First-principles data

SiF4 on clean monoclinic ZrO2(-111), coverage 0.75 per nm², reacted: split into SiF3 (on O and Zr) and F (on Zr), 1 Si-F bond opened
functional: RPBE-D3//r2SCAN+rVV10
remark: not checked against measurements; other products may be lower
energy of reactive adsorption from the gas phase, negative for exothermic adsorption: -1.65 eV

ZnEt2 adsorbed on W(110), with half a layer of O in threefold hollows (2×1), coverage 0.88 per nm², reacted: split into ZnC2H5 (on W) and C2H5 (on W), 1 Zn-C bond opened
functional: r2SCAN+rVV10
remark: not checked against measurements; other products may be lower
energy of reactive adsorption from the gas phase, negative for exothermic adsorption: -2.14 eV

SF6 adsorbed on hydroxylated hexagonal La2O3(0001) with 10.0 OH per nm², coverage 0.83 per nm², reacted: split into SF4 (unbound) and 2 × F (on La), 2 S-F bonds opened
functional: rev-vdW-DF2//r2SCAN+rVV10
remark: not checked against measurements; one of several forms of this termination; the surface is metastable, as it has a lower form; other products may be lower
energy of reactive adsorption from the gas phase, negative for exothermic adsorption: -2.20 eV

acetylacetone (enol) adsorbed on β-Si3N4(0001) with 6.0 NH2 and 6.0 NH per nm², coverage 0.67 per nm², reacted: split into C5H7O2 (unbound) and H (on N), 1 O-H bond opened
functional: rev-vdW-DF2//r2SCAN+rVV10
remark: not checked against measurements; other products may be lower
energy of reactive adsorption from the gas phase, negative for exothermic adsorption: -0.49 eV